Computed values

1. antiperovskite La3AlN (Pm-3m), at 1 GPa: PBE (remark: without LO-TO splitting) top zone-centre optical mode 314 cm⁻¹
2. rhombohedral GaTlTe$_{2}$ (R-3m): PET-OMAD-S (machine-learned potential) second-order elastic constant C$_{44}$ 18.79 GPa, Poisson's ratio (Voigt–Reuss–Hill average) 0.353, longitudinal sound speed in the polycrystalline material 2.816 km/s, shear sound speed (polycrystalline) 1.341 km/s, θ$_{D}$ from elastic constants 148.0 K; vs expt.: GaTlTe2 (TlSe type, I4/mcm): Debye temperature 155 K